| Crystal | Symmetry | Theory | Remark | Mixing energy relative to Zn2As2O7 and Cd2As2O7 in the C2/c structure [meV per atom] |
|---|---|---|---|---|
| CdZnAs2O7 | #9 | HSE | doubtful: the cell and its end members may not have kept one structure | 12.12 |
| CdZn3As4O14 | #1 | r²SCAN | doubtful: the cell and its end members may not have kept one structure | 2.939 |